{"formula": "one K atom on free-standing monolayer 1T-PtSe2 with two Se vacancies, one in each face and as close as they can be", "xc": "r2SCAN+rVV10", "remark": "not checked against measurements", "Eb for penetration through the sheet, from the landing site [eV]": 2.54}